First-principles data

Within r2SCAN, the $\mathrm{S_{O}}$-$\mathrm{Be_{Ga}}$ complex in monoclinic Ga$_2$O$_3$ (charge +3, at a 6-fold site of Ga and a 4-fold site of O, C1 but nearly Cs symmetry, atom: the defect's Be, with 3 O and 1 S as neighbours) (remark: the structure may be metastable in r2SCAN) is found to have a highest local vibrational mode (LVM) frequency with only this atom allowed to move of 733 cm⁻¹, an Einstein wavenumber along the intermediate principal axis (all other atoms fixed) of 651 cm⁻¹ and an Einstein wavenumber along the softest principal axis (all other atoms fixed) of 528 cm⁻¹.